DFT results

- protonolysis reaction AlF$_{3}$(g) + H$_{2}$O$_{2}$(g) → Al(OOH)F$_{2}$(g) + HF(g): PBE0-D3(BJ)//ωB97X-D3(BJ) 298 K reaction enthalpy 26.6 kJ/mol
- single Mn adatom supported on a MoS$_{2}$ monolayer sheet, unreacted with the surface: rev-vdW-DF2 (remark: the same calculation in r2SCAN+rVV10 missed its lab check) single-atom adsorption strength relative to the gas-phase atom (higher = more strongly bound) 0.98 eV
- non-crystalline In-Ga oxide of metal composition In:Ga = 1:1, Ga atom (neighbours O at 1.82, 1.85 and 1.86 Å; H at 1.60 Å; nearest metal Ga at 3.05 Å; 1.6 Å from the defect) at interstitial H (charge -1; as H on metal; nearest metals Ga at 1.6 Å, In at 1.9 Å, Ga at 2.7 Å, In at 2.9 Å and Ga at 3.0 Å): HSE06 on r2SCAN geometries (remark: such values missed their lab check; a learned potential made the glass; usually not the lowest form at this charge) ⁷¹Ga NMR quadrupolar coupling parameter C_Q 17.1 MHz, η (EFG) 0.19
- amorphous phase of In-Ga-Zn-O with 3:1:1 cation stoichiometry, In atom (neighbours O at 2.06, 2.09, 2.14, 2.21 and 2.35 Å; nearest metal Ga at 2.92 Å; 2.71 Å from the defect) at an O vacancy (charge +1; the missing O was bonded to 3 In and 1 Zn; nearest metals In at 2.1 Å, In at 2.3 Å, Zn at 2.6 Å, In at 2.7 Å and Zn at 2.9 Å): HSE06 on r2SCAN geometries (remark: not checked against measurements; a learned potential made the glass; it may ionize in a larger cell; this method's Ga and In couplings were 30 to 70% too small in two measured radicals; the isotropic part lacks core polarization; this form is never the stable one in HSE06) A$_{iso}$(¹¹⁵In) 247 MHz, ¹¹⁵In HFCC (smallest-magnitude principal component) 244 MHz, second-strongest principal hyperfine coupling to the indium-115 nucleus 245 MHz, largest-magnitude principal value of the ¹¹⁵In hyperfine tensor 253 MHz
- amorphous phase of In-Ga-Zn-O with 2:1:2 cation stoichiometry, O atom (bonded to 2 In, 1 Ga and 1 Zn at 1.86 to 2.38 Å), defect-free, quenched sample 1: HSE06 on r2SCAN geometries (remark: such values missed their lab check; a learned potential made the glass; the sign means little, as η is near 1) ¹⁷O quadrupole coupling constant (C_Q) 2.50 MHz
- gas-phase reaction Al(CH3CH(CH2)CH3)2(CH3) → Al(CH3CH(CH2)CH3)(CH3CHCH2)(CH3) + CH3: r2SCAN+rVV10//PBE0-D3(BJ) (remark: not checked against measurements) ΔH_298K of reaction 280.3 kJ/mol
- GaP (F$\bar{4}$3m), Tl_Ga at the (111) intrinsic stacking fault, charge 0: r2SCAN (VASP) (remark: not checked against measurements) E$_{seg}$ at the site nearest the fault plane, negative for binding -0.043 eV
- Ge (Fd-3m), interstitial Fe at the extrinsic stacking fault on (111), charge 0: r2SCAN (VASP) (remark: not checked against measurements; the reference site may not be converged) ΔE$_{seg}$ (most stable site in or adjacent to the fault, < 0 if bound) -0.135 eV
- single molybdenum adatom on Co(0001) whose surface layer is a quarter Ni: r2SCAN+rVV10 (remark: this method missed its lab check on metal adatoms; functionals disagree on its spin; the added element's arrangement is assumed) adsorption energy referenced to the isolated gas-phase atom (negative if bound) -3.157 eV
- V_O near the a-SiO$_{2}$/a-InGaZnO$_{4}$ interface, model 2, 0.5 Å into the amorphous InGaZnO4 from interface 1, at a site bonded to 1 In + 1 Si + 1 Zn: HISS (remark: one site in one model; one charge is only metastable; the glass itself may hold the carrier; includes a wider rearrangement of the stack; not converged with the cell's size; a lower structure may be missing; the same calculation in HSE06 missed its lab check) ε(+2/+1) − E$_{VBM}$, a-InGaZnO$_{4}$ 3.72 eV
- RhSi (Pnma), 0.2 at.% excess Rh: PBEsol + transition-state theory with r2SCAN vibrations (remark: the same calculation in r2SCAN missed its lab check on diffusion in compounds; a lower path may exist) E$_{a}$(Si, ∥ c, 300 °C) for net transport, non-tracer 1.80 eV, lg D of Si parallel to c at 100 °C, mass-transport diffusivity rather than tracer diffusivity, D in cm² s⁻¹ -29.6, lg D of Si parallel to c at 300 °C, mass-transport diffusivity rather than tracer diffusivity, D in cm² s⁻¹ -21.1, lg D of Si parallel to c at 400 °C, mass-transport diffusivity rather than tracer diffusivity, D in cm² s⁻¹ -18.8
- splitting of chemisorbed Al(CH$_{3}$)BrCl into adsorbed Al(CH$_{3}$)Br and a chlorine adatom on Al-terminated Al$_{3}$Ti(110): r2SCAN+rVV10//rev-vdW-DF2 (remark: the same calculation in rev-vdW-DF2 missed its lab check) E$_{a}$ from the adsorbed reactant 0.25 eV, transition-state energy referenced to the vapor-phase reactant -1.67 eV